Within r²SCAN+rVV10, a free-standing (100) slab of polar orthorhombic (Pca21) ZrO$_2$ with 8 cation layers (polar axis c, with 2 × (O replaced by 2 F) on each face per 26 Å² cell) (remark: not checked against measurements) is found to have a surface stress σ$_s$ parallel to the 5.06 Å side of the cell (+ tensile, − compressive) of 0.34 N/m, a tension-positive surface stress at right angles to the cell's 5.06 Å side of -0.52 N/m and an absolute shear surface stress along the 5.06 Å lattice vector of 0.77 N/m.

Within r²SCAN+rVV10, a free-standing (110) slab of polar orthorhombic (Pca21) Hf$_{0.5}$Zr$_{0.5}$O$_2$ with 8 cation layers (polar axis c, Hf and Zr in alternate planes, 1×2 cell, bare) (remark: not checked against measurements) is found to have a surface stress σ$_s$ parallel to the 5.06 Å side of the cell (+ tensile, − compressive) of -2.60 N/m, a tension-positive surface stress at right angles to the cell's 5.06 Å side of 0.72 N/m and an absolute shear surface stress along the 5.06 Å lattice vector of 0.00 N/m.